Calculated properties

Calculations on a H interstitial defect in Br3I4SeTa3 [P63mc] with the study of a defect (r2SCAN+rVV10, against HSE06's band edges) yield a defect formation energy at mid-gap under the most favorable growth conditions of 1.10 eV and a formation energy of interstitial H⁺ with the Fermi level at the valence band maximum of 0.65 eV.
With r2SCANh, we obtain for AgGe3O24P6Sr2 [P1] an atomic volume of 12 Å³ per atom.
With DFT (r2SCAN), we obtain for B20 ruthenium monosilicide a modulus of rigidity (G) of 114 GPa and a modulus of elasticity in tension of 291 GPa.
With DFT (r2SCAN), we obtain for Ta3In3C2 [P-3m1] a ρ_calc of 11.16 g/cm³, a cohesive energy of 6.18 eV per atom and a DOS at E_F of 0.43 per eV per atom.
With DFT-PBEsol, we obtain for Ge3HfTh4 [I4/mcm] a ρ_calc of 11.45 g/cm³, an energy relative to the most stable decomposition products of 100 meV/atom and a DOS at E_F of 1.08 per eV per atom.
Calculations on cesium zirconate [Cmcm] with DFT (r2SCAN) yield a magnetic moment of 0.0 Bohr magnetons per atom.
Calculations on Al2CuLiO8Zn4 [Pm] with DFT (r2SCAN) yield a modulus of rigidity (G) of 46 GPa and a modulus of elasticity in tension of 122 GPa.
Calculations on Ba3CrO5 [I4/mcm] with DFT (r2SCAN) yield a magnetic moment of 0.0 Bohr magnetons per atom.